Simulation summary

Within HSE06-D3(BJ)//r²SCAN+rVV10, the reaction SiH2* → Si* + H2(g) (elimination from an adsorbed fragment; the group's H leaves with one of its own H atoms) bridging neighbouring atoms of two dimers in one row (Ge and Ge) on otherwise H-terminated Si(001)-(2×1) with a top layer of Ge (lateral cell area of 2.36 nm²) (remark: not checked against measurements) is found to have a forward activation energy of 2.02 eV and a reverse barrier from the adsorbed products of 0.82 eV.
Within r2SCAN, the (O<sub>i</sub>–S<sub>O</sub>) defect complex in low quartz (silicon(IV) oxide) (q = -2) (remark: such values missed their lab check) is found to have a mean initial-state O 1s binding energy shift of 2 atoms at 1.5 Å from the defect centre, relative to the pristine crystal of -1.95 eV, an O 1s XPS binding energy shift from the pristine host (initial-state approximation, one atom 1.7 Å away from the defect center) of -1.78 eV, an O 1s XPS binding energy shift from the pristine host (initial-state approximation, one atom 2.3 Å away from the defect center) of -3.07 eV, an O 1s XPS binding energy shift from the pristine host (initial-state approximation, one atom 3.4 Å away from the defect center) of -1.46 eV, an O 1s XPS binding energy shift from the pristine host (initial-state approximation, one atom 3.6 Å away from the defect center) of -1.60 eV and an O 1s XPS binding energy shift from the pristine host (initial-state approximation, one atom 4.0 Å away from the defect center) of -2.27 eV.
Within ωB97M-V//ωB97X-D3(BJ), the gas-phase dissociative ionization e⁻ + Co(SiCl3)(CO)2 → Co(SiCl3)(CO) + CO⁺ + 2 e⁻ (remark: not checked against measurements; a ground state's spin is unsure) is found to have a thermochemical threshold E<sub>th</sub>(0 K) of 14.99 eV.
vacant O site in amorphous InGaZnO<sub>4</sub> (3 K/ps quench) (N = 168 atoms, sample 8, E<sub>F</sub> − E<sub>CBM</sub> = 0, with respect to ½O<sub>2</sub>) was studied in HISS (remark: a learned potential made the glass; not checked against measurements; corrected for the glass's own relaxation), where its combined formation (lowest) and long-range migration energy, E<sub>f</sub> + E<sub>b</sub>, in the +2 charge state equals 4.87 eV.
Within DD-PBE0, self-trapped holes (a peroxide at charge +2) in amorphous In-Ga-Zn oxide (In:Ga:Zn = 10:1:1) (on atoms within a few Å of an O site at the top of the valence band, originally bonded to In at 2.04 Å, In at 2.06 Å, In at 2.11 Å) (remark: a learned potential made the glass; not checked against measurements, and a related check on crystals missed; a single hole may be bound too weakly; one site in one model) is found to have an effective correlation energy U of -0.92 eV.
the gas-phase dissociation BCl2(StBu)⁺ → BCl(StBu) + Cl⁺ was studied in ωB97M-V//ωB97X-D3(BJ) (remark: not checked against measurements), where its D(0 K) equals 8.89 eV.
The reaction AlEt3 → AlEt2* + Et* (AlEt3 = triethylaluminium) at a full inhibitor layer of (dimethylamino)trimethylsilane (bound by SiMe3(NMe2) → SiC5H14N* + ½ H2; 1.9 per nm²), less one molecule per cell, on pristine Ru(0001) (1.57 nm² surface unit cell, gas-phase pressure of 10 Pa) was studied in transition-state theory on optB88-vdW//r²SCAN+rVV10 (remark: not checked against measurements; other bonds change too; the product can fall back, so it assumes a further step that takes 1 s; with estimated vibrations), where its log10 of net reaction events per site per second at 150 °C, disregarding competing reactions equals 2.7, its log10 of net reaction events per site per second at 250 °C, disregarding competing reactions equals 2.2 and its log10 of net reaction events per site per second at 350 °C, disregarding competing reactions equals 1.8.
Within RPBE + transition-state theory with r²SCAN vibrations, Si vacancy in LaSi2 (I41/amd) (remark: the same calculation in r2SCAN missed its lab check on diffusion in compounds) is found to have a lg D of the defect itself, ⊥ c, 300 °C, D in cm² s⁻¹ of -5.7.